{"compound": "Hf2ScB6", "space_group": "No. 191", "method": "DFT (PBEsol)", "incompressibility [GPa]": 245}
{"compound": "NbTa3Hf2C6", "space_group": "No. 164", "method": "SevenNet-l3i5 (machine-learned potential)", "cell volume per atom [Å^3/atom]": 12}